Simulation summary

formula  space group  theory  cell volume per atom [A^3/atom]
Zr3Pd3Sb4  I-43d  r2SCAN  20.9
SrHf15O31  P1  r2SCAN  12.0